{"compound": "cubic perovskite rubidium germanium iodide", "system": "at 0.5 GPa", "method": "DFT-r2SCAN", "calculated minimum direct band gap [eV]": 0.469}
{"compound": "Ge₃SnZr₂O₉", "space_group": "Cmmm", "system": "at 12 GPa", "method": "HSE06@PBE", "calculated minimum direct band gap [eV]": 2.967}